Simulation summary

Formula	Symmetry	Method	Remark	Excess enthalpy over a mechanical mixture of I-42m LaYAl2O6 and I-42m LaYSc2O6 [meV/atom]
La2Y2ScAl3O12	P-4	PBE	doubtful: it includes the strain energy of another functional's geometry	6.855
La2Y2Sc3AlO12	P-4	PBE	doubtful: it includes the strain energy of another functional's geometry	9.031